We ran r2SCAN+rVV10 on polar orthorhombic (Pca21) HfO2 with Al on 12.5% of the cation sites and compensating vacancies on 3.12% of the O sites ((001) film at 0% biaxial strain, one quasi-random Hf28Al4O62 cell, uniform polarization reversal with oxygen crossing the cation planes, through Pbcm) (remark: a more distorted form of the stress-free polar phase is lower) and found that its transition-state volume per cation is 31.72 Å³ and its calculated band gap (at the transition state) is 3.87 eV. We ran binary-encounter-Bethe (BEB) theory on Hartree-Fock orbitals with an ωB97M-V threshold on gaseous AlBr3(PMe3) (name: tribromo(trimethylphosphine)aluminium) (remark: this method missed its lab check) and found that its maximum of the total ionization cross section σ_ion(E) for electron collisions is 26.2 Å². We ran LAK on r2SCAN geometries on an In atom (bonded to 5 O; 3.90 Å from the defect) at an O vacancy holding one H (charge +1; as H on metal; the missing O was bonded to 1 In and 3 Zn; nearest metals Zn at 2.0 Å, Zn at 2.2 Å, In at 2.6 Å, Zn at 2.7 Å and Zn at 3.2 Å) in amorphous In-Zn oxide (In:Zn = 1:5) (remark: such values missed their lab check, which had only other elements; a learned potential made the glass) and found that its indium-115 quadrupolar coupling C_Q is -153 MHz. We ran DFT-r2SCAN on the 17 O atoms (those within 4 Å of the defect) at an O vacancy holding two H (charge 0; as two H on metals; the missing O was bonded to 2 In and 2 Zn; nearest metals In at 2.0 Å, Zn at 2.0 Å, Zn at 2.2 Å, In at 2.7 Å and Ga at 3.3 Å) in a-InGaZnO4 (cooling rate 3 K/ps) (remark: not checked against measurements; a learned potential made the glass) and found that its mean initial-state ΔEB(O 1s) relative to the same atoms with no defect is 0.05 eV. When C substituting for O, with H added, near the a-HfO2/a-InGa3Zn2O8 interface (in the amorphous InGa3Zn2O8, 6.8 Å away from interface 2) is calculated with HISS (remark: one site in one model; one charge is only metastable; the glass itself may hold the carrier; includes a wider rearrangement of the stack; the same calculation in HSE06 missed its lab check), the (+1/0) charge transition level above the VBM of amorphous InGa3Zn2O8 is 4.07 eV. We ran optB88-vdW//rev-vdW-DF2 on the reaction Rh(Me-amd)(CO)2* → Rh(CO)2* + Me-amd* on Rh(111) precovered with 5.1 C2H5 per nm² (1.57 nm² cell, Me-amd: N,N'-dimethylacetamidinate) (remark: the same calculation in rev-vdW-DF2 missed its lab check on clean surfaces' barriers; any barrier to entering the layer is left out; no saddle, and the path may rise further) and found that its maximum energy along the proposed reaction path, relative to the gas-phase reactant is -0.16 eV. When Cl on O's site next to Nb on Zr's site in monoclinic ZrO2 [P21/c] (charge -2, on the O site with 3 Zr at 2.05 to 2.16 Å, atom: O with 3 Zr at 2.04 to 2.28 Å and 1 Nb at 2.23 Å, 2.2 Å from the defect) is calculated with PBEsol ΔSCF on r2SCAN geometries (remark: such values missed their lab check), the oxygen 1s core-electron binding energy minus its value at the same site in the defect-free lattice is -0.62 eV and the O 1s BE shift referenced to the mean over O sites in the pristine host is -0.40 eV. We ran harmonic transition-state theory on rev-vdW-DF2 on the reaction SiHCl3* → SiCl3* + H* on Si-terminated tetragonal MoSi2(112) precovered with 2.4 (CH3)3CN per nm² (A = 1.65 nm²) (remark: this method missed its lab check on clean surfaces' barriers; the barrier may be too low, as DFT didn't follow the whole path; may be too fast, as any rise to the separated fragments isn't counted) and found that its base-10 logarithm of the forward reaction rate constant in s⁻¹ at 200 °C is 7.5, its base-10 logarithm of the forward reaction rate constant in s⁻¹ at 300 °C is 8.4, its base-10 logarithm of the forward reaction rate constant in s⁻¹ at 400 °C is 9.1 and its log10 of the reactive sticking coefficient at 300 °C, neglecting site blocking by the layer is -4.6. We ran harmonic transition-state theory on optB88-vdW//rev-vdW-DF2 on the reaction AlClI3* → AlClI2* + I* on Al-terminated NiAl(100) (remark: the same calculation in rev-vdW-DF2 missed its lab check on barriers) and found that its log10 of the reverse reaction rate per site in s⁻¹ at unit coverages and 300 °C is 11.2. We ran DD-r2SCAN on Sc on Si's site next to Sc on Si's site in 4H-SiC [P63mc] (on the quasi-cubic site of Si and the quasi-cubic site of Si, net spin 0 μB at charge 0 and 1 μB at charge -1, in a metastable form at charge -1) (remark: the spin is unsure; may be a broken-symmetry spin state) and found that its generalized coordinate change ΔQ, charge states 0/-1 is 1.10 amu^½ Å and its maximum atomic displacement between charge states 0 and -1 is 0.14 angstrom. When bismuth-doped Si3Ge (P-4m2) containing 3.8×10²⁰ cm⁻³ of substitutional Bi_Si (1.04% of that sublattice) (chemically ordered alloy, neutral supercell dopants, site coordinated by 2 Si + 2 Ge, host r2SCAN lattice constants, mm2 site symmetry, SOC neglected) is calculated with LAK on r2SCAN geometries (remark: not checked against measurements; another form is close in energy, and other methods may prefer it), the Fermi level position above the conduction band edge of the undoped host in the rigid-band approximation (RBA) at the same electron count is 0.268 eV and the rigid-band density of states at the Fermi level of the undoped host at the same electron concentration is 3.2e+21 per eV per cm³. We ran HSE06 on r2SCAN geometries on an O atom (bonded to 1 Ga and 3 Zn; 3.46 Å from the defect) at an O vacancy with one H 4.2 Å away (charge -1; as H on metal; the missing O was bonded to 4 Zn; the metals nearest to the vacant site are Zn at 1.5 Å, Zn at 1.7 Å, In at 2.1 Å, Zn at 2.7 Å and Zn at 3.3 Å) in amorphous mixed oxide of indium, gallium and zinc in the atomic proportions 1:1:4 (remark: such values missed their lab check; a learned potential made the glass; it may ionize in a larger cell; metals trap two of the electrons, and in HSE06 such forms are almost never as stable as charge +1) and found that its ¹⁷O quadrupole coupling constant (C_Q) is 2.22 MHz. When perovskite SrTiO3 with 4 Ba for Sr in 8 formula units (one quasi-random cell, (111) film at -2% biaxial strain, space group Cc, pseudocubic axes a ≤ b ≤ c) is calculated with PBEsol on r2SCAN+rVV10 geometries (remark: this method missed its lab check; for one orientation of the dopants), the high-frequency dielectric constant along a is 6.32, the high-frequency dielectric constant along b is 6.32 and the high-frequency dielectric constant along c is 6.32. When an added F atom (bonded to 1 Si at 1.70 Å and 1 Al at 1.82 Å with an angle of 112°; 0.6 Å into the amorphous Al2O3 from the interface) at an O vacancy with added 2 F (charge 0; 0.2 Å into the amorphous Al2O3 from the interface) in a stack of a-Al2O3/a-SiO2 stack is calculated with r2SCAN ΔSCF on HSE06 geometries (remark: atoms' shifts narrowly missed their lab check; one small model of the interface), the F 1s BE vs. amorphous Al2O3 VBM (calibrated to one measured line) is 686.41 eV. When the tin–hydrogen complex (Sn_{Ga}–H_{i}) in wurtzite GaN [#186] (total magnetic moment 1 μB for q = +1 and 0 μB for q = 0, metastable configuration at q = 0) is calculated with DFT-r2SCAN (remark: one charge is never the lowest (negative U); such values missed their lab check), the relaxation energy in charge state +1, from the equilibrium geometry of charge state 0 is 0.74 eV, the Huang-Rhys parameter for charge state +1, from the relaxed geometry of charge state 0 is 19, the effective phonon energy ħΩ in charge state +1, along the +1/0 configuration coordinate is 34 meV, the relaxation energy in charge state 0, from the equilibrium geometry of charge state +1 is 0.75 eV, the Huang-Rhys parameter for charge state 0, from the relaxed geometry of charge state +1 is 19 and the effective phonon energy ħΩ in charge state 0, along the +1/0 configuration coordinate is 36 meV. We ran DD-RSH-CAM on C on Zn's site in zinc-blende ZnSe [F-43m] and found that its most positive thermodynamically stable charge state is 2 e and its lowest stable charge state q is -2 e.